| Compound | Symmetry | Method | Energy of formation [eV/atom] |
|---|---|---|---|
| barium stannate | R-3, no. 148 | r2SCAN | -2.4 |
| CuB2C8N8 | C2/m | r2SCAN+rVV10 | 0.3 |
| C20H10ClFN2O | P-1, no. 2 | r2SCAN+rVV10 | -0.1 |
| Cl4F2K2Ta | C2/m, no. 12 | r2SCAN+rVV10 | -2.4 |
| BBiO4Sr | C2/m, no. 12 | r2SCAN | -2.4 |
| Cl6NaPuY | P-31c, no. 163 | r2SCAN+U | -2.4 |
| Cu4Ge4Hf2Sc | Immm, no. 71 | r2SCAN | -0.5 |
| Au8Mg2Pd | C2/m, no. 12 | r2SCAN | -0.3 |
| Ba2Ag5CmS6 | C2/m | r2SCAN | -1.2 |
| Sc2PaIO8 | Cmmm | r2SCAN | -2.7 |
| In3Rh4Sc | I4/mmm, no. 139 | r2SCAN | -0.7 |
| C2CaO6V | R-3, no. 148 | r2SCAN+U | -2.2 |
| AgCl8Cu2Pd | P2/m, no. 10 | r2SCAN+U+rVV10 | -0.6 |
| CoGe3Sc | Cmmm, no. 65 | r2SCAN | -0.4 |
| Sc3PtN | Pm-3m | r2SCAN | -1.4 |
| CrRb2S4Zn | Fddd, no. 70 | r2SCAN+rVV10 | -1.1 |
| YPdAl | Pnma | r2SCAN | -0.9 |
| AgSb2 | P-3m1, no. 164 | r2SCAN+rVV10 | 0.1 |
| Ge2ILa3S8 | C2/c, no. 15 | r2SCAN+rVV10 | -1.6 |
| CSe3Th4 | Cmmm, no. 65 | r2SCAN | -1.5 |
| AlGa12Zn3 | P-1, no. 2 | r2SCAN | 0.1 |
| K2Pa2Se5 | Cmce, no. 64 | r2SCAN+rVV10 | -1.7 |
| NaLi3MnH6 | R-3m | r2SCAN | -0.3 |
| TiVAu | P4/nmm | r2SCAN | -0.3 |